DFT results

aqueous cleavage of the Ti-N bond of Ti(NH2)3-NHTi(NH2)3 (a cluster model of a nitrogen-rich nitride of Ti) by water, 3 further explicit waters, in pure water, hydrolysis / LC-ωPBE-D3(BJ)/SMD//B3LYP-D4 (remark: this method missed its lab check; includes the metal's uptake of water; the metal may hold too few waters; forms with a further bridge, which can be much lower, were left out) / Gibbs energy of the reactant complex relative to the separated reactants (25 °C) -367.0 kJ/mol / Gibbs energy of the transition state relative to the separated reactants (Ti-N breaks, 25 °C) -335.1 kJ/mol / Gibbs energy of the product complex relative to the separated reactants (25 °C) -401.2 kJ/mol
HF-facilitated hydrolytic rupture of the boron–fluorine bond of [B(OH)F2-F]⁻ under aqueous conditions, 3 further explicit waters, etchant at 1 mol/L, dissociative path / PBE0-D3(BJ)/SMD//B3LYP-D4 (remark: this method missed its lab check) / Gibbs energy of the reactant complex relative to the separated reactants (25 °C) 16.9 kJ/mol / Gibbs energy of the first transition state relative to the separated reactants (B-F breaks and H transfer, 25 °C) 78.5 kJ/mol / Gibbs energy of the intermediate relative to the separated reactants (with the bond broken and nothing in its place, 25 °C) 74.0 kJ/mol / Gibbs energy of the product complex relative to the separated reactants (25 °C) 29.9 kJ/mol
NH4⁺-assisted Sn–O cleavage by aqueous HF2⁻ in the Sn(OH)3-OSn(OH)3 model of SnO2, 3 further explicit waters, etchant at 1 mol/L, its parts already together, a path on which the metal first binds the new group / LC-ωPBE-D3(BJ)/SMD//B3LYP-D4 (remark: this method missed its lab check; includes the metal's uptake of water; the metal may hold too few waters; forms with a further bridge, which can be much lower, were left out) / Gibbs energy of the reactant complex relative to the separated reactants (25 °C) -54.1 kJ/mol / Gibbs energy of the first transition state relative to the separated reactants (Sn-F forms and H transfer, 25 °C) -32.1 kJ/mol / Gibbs energy of the first intermediate relative to the separated reactants (with the bond whole and a new group other than water on the metal, 25 °C) -97.5 kJ/mol / Gibbs energy of the second transition state relative to the separated reactants (Sn-F forms and 2 H transfers, 25 °C) -50.2 kJ/mol / Gibbs energy of the second intermediate relative to the separated reactants (with the bond whole and a new group other than water on the metal, 25 °C) -120.4 kJ/mol / Gibbs energy of the third transition state relative to the separated reactants (Sn-O breaks, 25 °C) -66.0 kJ/mol
the aqueous oxidation of the Si-Si bond of SiH2(OH)-SiH2SiH3 (a cluster model of silicon) by HO2⁻, 3 further explicit waters, etchant at 1 mol/L, multistep oxidation / ωB97M-V/SMD//B3LYP-D4 (remark: this method missed its lab check) / Gibbs energy of the reactant complex relative to the separated reactants (25 °C) -7.3 kJ/mol / Gibbs energy of the first transition state relative to the separated reactants (Si-O forms, 25 °C) 16.5 kJ/mol / Gibbs energy of the intermediate relative to the separated reactants (adduct, 25 °C) -5.8 kJ/mol / Gibbs energy of the second transition state relative to the separated reactants (Si-O forms, Si-Si breaks, O-O breaks and H transfer, 25 °C) 14.0 kJ/mol / Gibbs energy of the product complex relative to the separated reactants (25 °C) -536.3 kJ/mol
Si-Si bond cleavage in Si(SiH3)(OH)2-SiH3 (a cluster model of silicon) by F⁻ in aqueous solution, 3 further explicit waters, etchant at 1 mol/L, associative path / DLPNO-CCSD(T)/CBS//B3LYP-D4 plus ωB97M-V/SMD solvation (remark: this method missed its lab check) / Gibbs energy of the reactant complex relative to the separated reactants (25 °C) 20.1 kJ/mol / Gibbs energy of the first transition state relative to the separated reactants (Si-F forms, 25 °C) 47.7 kJ/mol / Gibbs energy of the first intermediate relative to the separated reactants (adduct, 25 °C) 32.2 kJ/mol / Gibbs energy of the second transition state relative to the separated reactants (Si-Si breaks, 25 °C) 50.5 kJ/mol / Gibbs energy of the second intermediate relative to the separated reactants (with the bond broken and a new group on the center, 25 °C) 28.9 kJ/mol / Gibbs energy of the third transition state relative to the separated reactants (H transfer, 25 °C) 31.3 kJ/mol
H3PO4 attack on Si(OH)3-F with Si–F cleavage in water, 3 further explicit waters, etchant at 1 mol/L, associative path / ωB97M-V/SMD//B3LYP-D4 (remark: this method missed its lab check) / Gibbs energy of the reactant complex relative to the separated reactants (25 °C) 15.3 kJ/mol / Gibbs energy of the first transition state relative to the separated reactants (Si-O forms, 25 °C) 34.9 kJ/mol / Gibbs energy of the intermediate relative to the separated reactants (adduct, 25 °C) 30.0 kJ/mol / Gibbs energy of the second transition state relative to the separated reactants (Si-F breaks and H transfer, 25 °C) 69.5 kJ/mol / Gibbs energy of the product complex relative to the separated reactants (25 °C) 36.6 kJ/mol
Sc–O bond cleavage in Sc(OH)2(H2O)-OSc(OH)2(H2O) (a cluster model of Sc2O3) by OH⁻ in aqueous solution, 3 further explicit waters, etchant at 1 mol/L, hydrolysis / ωB97M-V/SMD//B3LYP-D4 (remark: this method missed its lab check; includes the metal's uptake of water; the metal may hold too few waters; forms with a further bridge, which can be much lower, were left out) / Gibbs energy of the reactant complex relative to the separated reactants (25 °C) -92.7 kJ/mol / Gibbs energy of the transition state relative to the separated reactants (Sc-O breaks, 25 °C) -38.3 kJ/mol / Gibbs energy of the product complex relative to the separated reactants (25 °C) -49.2 kJ/mol
aqueous oxidation of the Si-H bond of Si(SiH3)3-H (a cluster model of silicon) by H2O2 with HF, 3 further explicit waters, etchant at 1 mol/L, its parts already together, one-step oxidation / PBE0-D3(BJ)/SMD//B3LYP-D4 (remark: this method missed its lab check) / Gibbs energy of the reactant complex relative to the separated reactants (25 °C) 23.8 kJ/mol / Gibbs energy of the transition state relative to the separated reactants (Si-O forms, H-O forms, Si-H breaks, O-O breaks and 4 H transfers, 25 °C) 129.9 kJ/mol / Gibbs energy of the product complex relative to the separated reactants (25 °C) -381.6 kJ/mol
aqueous cleavage of the Si-Si bond of SiH(OH)-SiH2 in the ring SiH(OH)(SiH2)3 (a cluster model of amorphous silicon) by OH⁻, 3 further explicit waters, etchant at 1 mol/L, associative path / r2SCAN-D4/SMD//B3LYP-D4 (remark: this method missed its lab check) / Gibbs energy of the reactant complex relative to the separated reactants (25 °C) -22.0 kJ/mol / Gibbs energy of the first transition state relative to the separated reactants (Si-O forms, 25 °C) 30.6 kJ/mol / Gibbs energy of the first intermediate relative to the separated reactants (adduct, 25 °C) -8.1 kJ/mol / Gibbs energy of the second transition state relative to the separated reactants (Si-Si breaks, 25 °C) -3.7 kJ/mol / Gibbs energy of the second intermediate relative to the separated reactants (with the bond broken and a new group on the center, 25 °C) -62.8 kJ/mol / Gibbs energy of the third transition state relative to the separated reactants (2 H transfers, 25 °C) -56.3 kJ/mol
aqueous cleavage of the Si-N bond of Si(NHSiH3)2F-NHSiH3 (a cluster model of silicon nitride) by water (helped by NH4⁺), 3 further explicit waters, etchant at 1 mol/L, associative path / ωB97M-V/C-PCM//B3LYP-D4 (remark: this method missed its lab check) / Gibbs energy of the reactant complex relative to the separated reactants (25 °C) 35.3 kJ/mol / Gibbs energy of the first transition state relative to the separated reactants (Si-O forms, 25 °C) 68.9 kJ/mol / Gibbs energy of the first intermediate relative to the separated reactants (adduct, 25 °C) 56.1 kJ/mol / Gibbs energy of the second intermediate relative to the separated reactants (adduct, 25 °C) 83.1 kJ/mol / Gibbs energy of the third intermediate relative to the separated reactants (adduct, 25 °C) 83.2 kJ/mol / Gibbs energy of the fourth intermediate relative to the separated reactants (adduct, 25 °C) 23.9 kJ/mol
aqueous-phase oxidation of GeH2(OH)-SiH3 (a model cluster for SiGe) with H2O2 at the Ge-Si bond, 3 further explicit waters, etchant at 1 mol/L, multistep oxidation / ωB97M-V/C-PCM//B3LYP-D4 (remark: this method missed its lab check) / Gibbs energy of the reactant complex relative to the separated reactants (25 °C) 21.0 kJ/mol / Gibbs energy of the first transition state relative to the separated reactants (Si-O forms and 2 H transfers, 25 °C) 85.8 kJ/mol / Gibbs energy of the intermediate relative to the separated reactants (with the bond whole, 25 °C) 54.5 kJ/mol / Gibbs energy of the second transition state relative to the separated reactants (Ge-O forms, Ge-Si breaks, O-O breaks and 2 H transfers, 25 °C) 89.0 kJ/mol / Gibbs energy of the product complex relative to the separated reactants (25 °C) -430.9 kJ/mol
aqueous cleavage of the Si-N bond of Si(OSi(OH)3)(OH)2-NHSiH3 (a cluster model of nitride with silica on it) by water, 3 further explicit waters, in pure water, associative path / PBE0-D3(BJ)/SMD//B3LYP-D4 (remark: this method missed its lab check) / Gibbs energy of the reactant complex relative to the separated reactants (25 °C) -3.5 kJ/mol / Gibbs energy of the first transition state relative to the separated reactants (Si-O forms, 25 °C) 72.0 kJ/mol / Gibbs energy of the first intermediate relative to the separated reactants (adduct, 25 °C) 64.3 kJ/mol / Gibbs energy of the second intermediate relative to the separated reactants (adduct, 25 °C) 18.0 kJ/mol / Gibbs energy of the third transition state relative to the separated reactants (Si-N breaks, 25 °C) 22.8 kJ/mol / Gibbs energy of the product complex relative to the separated reactants (25 °C) -30.3 kJ/mol
the aqueous cleavage of the Si-O bond of Si(OCH3)2(CH=CH2)-OCH3 by acid hydrolysis with H3O⁺, 3 further explicit waters, etchant at 1 mol/L, associative path / ωB97M-V/C-PCM//B3LYP-D4 (remark: this method missed its lab check; probably too high, as the hydronium must stay beside the bond) / Gibbs energy of the reactant complex relative to the separated reactants (25 °C) 23.2 kJ/mol / Gibbs energy of the first transition state relative to the separated reactants (Si-O forms and H transfer, 25 °C) 77.7 kJ/mol / Gibbs energy of the intermediate relative to the separated reactants (adduct, 25 °C) 65.1 kJ/mol / Gibbs energy of the second transition state relative to the separated reactants (Si-O breaks and H transfer, 25 °C) 66.7 kJ/mol / Gibbs energy of the product complex relative to the separated reactants (25 °C) 19.0 kJ/mol
silicon–hydrogen bond scission in SiH3-H on reaction with HF2⁻ under aqueous conditions, 3 further explicit waters, etchant at 1 mol/L, associative path / r2SCAN-D4/SMD//B3LYP-D4 (remark: this method missed its lab check) / Gibbs energy of the reactant complex relative to the separated reactants (25 °C) 24.0 kJ/mol / Gibbs energy of the first transition state relative to the separated reactants (Si-F forms and 2 H transfers, 25 °C) 68.5 kJ/mol / Gibbs energy of the intermediate relative to the separated reactants (adduct, 25 °C) 61.1 kJ/mol / Gibbs energy of the second transition state relative to the separated reactants (Si-H breaks and H transfer, 25 °C) 56.7 kJ/mol / Gibbs energy of the product complex relative to the separated reactants (25 °C) -62.2 kJ/mol
aqueous cleavage of the Si-B bond of Si(OH)3-BH3⁻ (a cluster model of boron-doped silicon) by water, 3 further explicit waters, in pure water, direct path with no adduct / PBE0-D3(BJ)/SMD//B3LYP-D4 (remark: this method missed its lab check) / Gibbs energy of the reactant complex relative to the separated reactants (25 °C) 9.5 kJ/mol / Gibbs energy of the first transition state relative to the separated reactants (2 H transfers, 25 °C) 124.5 kJ/mol / Gibbs energy of the first intermediate relative to the separated reactants (with the bond whole, 25 °C) 60.9 kJ/mol / Gibbs energy of the second transition state relative to the separated reactants (2 H transfers, 25 °C) 59.6 kJ/mol / Gibbs energy of the second intermediate relative to the separated reactants (with the bond whole, 25 °C) 31.3 kJ/mol / Gibbs energy of the third transition state relative to the separated reactants (Si-O forms, Si-B breaks and 3 H transfers, 25 °C) 69.3 kJ/mol
aqueous cleavage of the Al-O bond of Al(OH)2(H2O)-OSi(OH)3 (a cluster model of a silicate of Al) by HF2⁻ with NH4⁺, 3 further explicit waters, etchant at 1 mol/L, its parts already together, a path on which the metal first binds the new group / ωB97M-V/C-PCM//B3LYP-D4 (remark: this method missed its lab check; includes the metal's uptake of water; the metal may hold too few waters; forms with a further bridge, which can be much lower, were left out) / Gibbs energy of the reactant complex relative to the separated reactants (25 °C) -19.6 kJ/mol / Gibbs energy of the first transition state relative to the separated reactants (Al-F forms and H transfer, 25 °C) 7.2 kJ/mol / Gibbs energy of the first intermediate relative to the separated reactants (with the bond whole and a new group other than water on the metal, 25 °C) -50.0 kJ/mol / Gibbs energy of the second transition state relative to the separated reactants (Al-F forms, 25 °C) -28.7 kJ/mol / Gibbs energy of the second intermediate relative to the separated reactants (with the bond whole and a new group other than water on the metal, 25 °C) -97.8 kJ/mol / Gibbs energy of the third transition state relative to the separated reactants (H transfer, 25 °C) -33.2 kJ/mol